[DFT (PBEsol)] cubic ruthenium aluminide (RuAl) (Pm-3m), surface step with line direction [1-10] on the (110) plane, unreconstructed monolayer-high step on vicinal (5 5 -1) with 14.9 Å wide terraces, second most favorable edge termination in PBEsol at the midpoint of the chemical potential range, 7-fold Ru as its least coordinated atom, Al-deficient by 0.5 atoms per step repeat compared with bulk plus terraces, at the 13-fold coordinated Ru atom with a 3.09 Å bond cutoff: z − z_bulk (z along the outward normal of the vicinal surface) = 0.27 angstrom, average change from bulk in the lengths of bonds to neighboring atoms = 1.4 %, centre of the occupied d band (ε_d − E_F) = -2.40 eV